Within PBEsol+U+V, inverse spinel CuFe2O4 (Imma) (element: Fe) is found to have an average Hubbard interaction ⟨U⟩ by the linear-response (LR) method of 6.24 eV, an average metal–ligand intersite Hubbard V from linear response of 1.16 eV and a d-state share of the valence band edge calculated with PBEsol+U+V of 15 %. tetragonal VTcI6 (vanadium technetium iodide) (P4_2/m) (element: V) was studied in PBEsol+U+V, where its average Hubbard interaction ⟨U⟩ by the linear-response (LR) method equals 5.44 eV, its average metal–ligand intersite Hubbard V from linear response equals 0.25 eV and its d-state share of the valence band edge calculated with PBEsol+U+V equals 1 %. Within PBEsol+U+V, orthorhombic SrNiO2 (strontium nickel oxide) (Cmcm) (element: Ni) is found to have an average Hubbard interaction ⟨U⟩ by the linear-response (LR) method of 10.10 eV, an average metal–ligand intersite Hubbard V from linear response of 1.26 eV and a d-state share of the valence band edge calculated with PBEsol+U+V of 14 %. Within PBEsol+U+V, rhombohedral ZnFe3O6 (zinc iron oxide) (R3) (element: Fe) is found to have an average Hubbard interaction ⟨U⟩ by the linear-response (LR) method of 6.61 eV, an average metal–ligand intersite Hubbard V from linear response of 1.19 eV and a d-state share of the valence band edge calculated with PBEsol+U+V of 12 %.